* orthorhombic barium bismuth phosphide BaBiP (No. 63): r²SCAN+rVV10 electrons per atom (filled shells, Ba 5p) 6.0, band centre from the Fermi level (filled shells, Ba 5p) -13.53 eV, electrons per atom (filled shells, Bi 6s) 1.8, band centre from the Fermi level (filled shells, Bi 6s) -10.53 eV, electrons per atom (filled shells, Bi 6p) 3.6, band centre from the Fermi level (filled shells, Bi 6p) -2.11 eV
* orthorhombic yttrium cobalt telluride Y6CoTe2 (No. 38): r²SCAN+rVV10 electrons per atom (filled shells, Y 4d) 2.2, band centre from the Fermi level (filled shells, Y 4d) -1.59 eV, electrons per atom (filled shells, Co 3d) 7.8, band centre from the Fermi level (filled shells, Co 3d) -1.93 eV, electrons per atom (filled shells, Te 5s) 1.6, band centre from the Fermi level (filled shells, Te 5s) -12.57 eV
* Ca2Pd4CuAs3 (P-4m2): r2SCAN meta-GGA electrons per atom (filled shells, Pd 4d) 9.3, band centre from the Fermi level (filled shells, Pd 4d) -3.50 eV, electrons per atom (filled shells, Cu 3d) 9.8, band centre from the Fermi level (filled shells, Cu 3d) -2.48 eV, electrons per atom (filled shells, As 4s) 1.7, band centre from the Fermi level (filled shells, As 4s) -11.68 eV
* orthorhombic rhodium palladium antimonide RhPd3Sb2 (No. 72): r2SCAN meta-GGA electrons per atom (filled shells, Rh 4d) 8.5, band centre from the Fermi level (filled shells, Rh 4d) -2.99 eV, electrons per atom (filled shells, Pd 4d) 9.4, band centre from the Fermi level (filled shells, Pd 4d) -3.32 eV, electrons per atom (filled shells, Sb 5s) 1.6, band centre from the Fermi level (filled shells, Sb 5s) -10.40 eV
* monoclinic potassium gold hafnium telluride KAuHfTe3 (No. 11): r²SCAN+rVV10 electrons per atom (filled shells, K 3p) 6.0, band centre from the valence band top (filled shells, K 3p) -14.76 eV, electrons per atom (filled shells, Au 5d) 9.7, band centre from the valence band top (filled shells, Au 5d) -4.77 eV, electrons per atom (filled shells, Hf 5d) 2.8, electrons per atom (filled shells, Te 5s) 1.8
* triclinic C14H11NO2 (No. 2): r²SCAN+rVV10 electrons per atom (filled shells, N 2p) 3.5, band centre from the valence band top (filled shells, N 2p) -3.55 eV
* LaNi2Ir (R3m): r2SCAN meta-GGA electrons per atom (filled shells, La 5d) 2.1, band centre from the Fermi level (filled shells, La 5d) -2.90 eV, electrons per atom (filled shells, La 4f) 0.2, band centre from the Fermi level (filled shells, La 4f) -2.09 eV, electrons per atom (filled shells, Ni 3d) 8.8, band centre from the Fermi level (filled shells, Ni 3d) -1.88 eV
* monoclinic chromium telluride Cr3Te4 (No. 12): r²SCAN+rVV10 electrons per atom (filled shells, Cr 3d) 4.9, band centre from the Fermi level (filled shells, Cr 3d) -2.41 eV, electrons per atom (filled shells, Te 5s) 1.8, band centre from the Fermi level (filled shells, Te 5s) -11.69 eV, electrons per atom (filled shells, Te 5p) 4.5, band centre from the Fermi level (filled shells, Te 5p) -3.35 eV
* C15H9BrN6O8 (P-1): r²SCAN+rVV10 electrons per atom (filled shells, C 2p) 2.6, band centre from the valence band top (filled shells, C 2p) -5.75 eV, electrons per atom (filled shells, H 1s) 0.6, band centre from the valence band top (filled shells, H 1s) -6.76 eV, electrons per atom (filled shells, O 2p) 4.3, band centre from the valence band top (filled shells, O 2p) -4.17 eV
* Ba3Ga4Al2 (C2/m): r2SCAN meta-GGA electrons per atom (filled shells, Al 3p) 2.4, band centre from the Fermi level (filled shells, Al 3p) -2.64 eV
* hexagonal scandium palladium arsenide ScPdAs (No. 189): r2SCAN meta-GGA electrons per atom (filled shells, As 4p) 4.0, band centre from the Fermi level (filled shells, As 4p) -4.13 eV
* cubic Rh2GaAl intermetallic (No. 225): r2SCAN meta-GGA electrons per atom (filled shells, Rh 4d) 8.5, band centre from the Fermi level (filled shells, Rh 4d) -3.50 eV, electrons per atom (filled shells, Ga 4s) 0.9, band centre from the Fermi level (filled shells, Ga 4s) -8.62 eV, electrons per atom (filled shells, Ga 4p) 2.1, band centre from the Fermi level (filled shells, Ga 4p) -5.02 eV